| Formula | Space group | Method | Reflectivity for light of wavelength 450 nm [%] | Reflectivity for light of wavelength 550 nm [%] | Reflectivity for light of wavelength 633 nm [%] | Reflectivity for light of wavelength 650 nm [%] |
|---|---|---|---|---|---|---|
| monoclinic NbWSeS₃ | Pm | r2SCAN+rVV10 | 37 | 35 | 30 | 30 |
| tetragonal Sr₂IrN₂ | I4/mmm | r²SCAN | 41 | 27 | 24 | 24 |
| cubic HfRh₃B | Pm3̄m | r²SCAN | 58 | 43 | 43 | 44 |
| PbSe | Pm-3m | r2SCAN+rVV10 | 52 | 50 | 44 | 44 |
| rhombohedral Y₂NiAl₆Si₄ | R3̄m | r²SCAN | 46 | 48 | 54 | 53 |
| tetragonal Zn₅Ga₈Al | I4̄ | r²SCAN | 83 | 82 | 81 | 81 |
| tetragonal Ni₅SnSb | P4/mmm | r²SCAN | 50 | 59 | 66 | 66 |
| Ca2RhPt3As4 | P-4m2 | r²SCAN | 35 | 47 | 59 | 62 |
| cubic YZr₇ | Fm3̄m | r²SCAN | 53 | 54 | 58 | 59 |
| tetragonal Sr₂Ir₃AgSb₄ | P4̄m2 | r²SCAN | 34 | 41 | 49 | 51 |
| hexagonal Hf₆Ga₂Al | P6̄2m | r²SCAN | 43 | 57 | 51 | 52 |
| tetragonal ZrRuPdGa | I4̄m2 | r²SCAN | 50 | 53 | 49 | 50 |